DFT results

[LAK] SnGe2Pb2 (space group Imm2, no. 44) (remark: doubtful: it includes the strain energy of another functional's geometry): enthalpy of formation = 0.18 eV atom⁻¹
[hybrid DFT (HSE06)] Ca2Si3O8 (space group C2/m, no. 12): enthalpy of formation = -2.96 eV atom⁻¹
[DFT (LDA)] Ga2Ti2Fe (space group P4/mbm, no. 127) (remark: doubtful: it includes the strain energy of another functional's geometry): enthalpy of formation = -0.37 eV atom⁻¹
[PBEsol+D3(BJ)] Cu2SiSe2S (space group Cmc2_1, no. 36) (remark: doubtful: it includes the strain energy of another functional's geometry): enthalpy of formation = -0.30 eV atom⁻¹